gallium rhodium fluoride (GaRhF₆) (R3̄, #148) was studied in DFT (r2SCAN), where its average volume per atom equals 12 Å³/atom.

YPd2 (P6/mmm) was studied in DFT (r2SCAN), where its average volume per atom equals 20 Å³/atom.

strontium zinc fluoride (Sr₂Zn₃F₁₀) (C2/m, #12) was studied in DFT (r2SCAN), where its average volume per atom equals 13 Å³/atom.

iron nickel germanide (Fe₂Ni₆Ge) (C2/m, #12) was studied in DFT (r2SCAN), where its average volume per atom equals 11 Å³/atom.

Within DFT (r2SCAN), intermetallic Mg₄AgIn₂ (Cmmm, #65) is found to have an average volume per atom of 23 Å³/atom.

Within DFT (r2SCAN), YRu2Al10 (Cmcm) is found to have an average volume per atom of 16 Å³/atom.

palladium indium germanide (PdIn₆Ge₂) (P6̄2m, #189) was studied in DFT (r2SCAN), where its average volume per atom equals 23 Å³/atom.

Within r²SCAN+rVV10, S2ICl (P-1) is found to have an average volume per atom of 31 Å³/atom.

calcium bismuth tantalum oxide (CaBiTaO₅) (Pbca, #61) was studied in DFT (r2SCAN), where its average volume per atom equals 14 Å³/atom.

Within DFT (r2SCAN), intermetallic HfRh₂Al₅ (I4/mmm, #139) is found to have an average volume per atom of 15 Å³/atom.

La5GaSe4 (I4/m) was studied in r²SCAN+rVV10, where its average volume per atom equals 29 Å³/atom.

1T-CrSe₂ was studied in r²SCAN+rVV10, where its average volume per atom equals 20 Å³/atom.

intermetallic LaY₂Ag₂ (Cmcm, #63) was studied in DFT (r2SCAN), where its average volume per atom equals 27 Å³/atom.

La₇SbP₅ (Cmcm, #63) was studied in r²SCAN+rVV10, where its average volume per atom equals 30 Å³/atom.

MnPd7Au4 (P-1) was studied in DFT (r2SCAN), where its average volume per atom equals 16 Å³/atom.

Ca2RhCu2 (Immm) was studied in DFT (r2SCAN), where its average volume per atom equals 19 Å³/atom.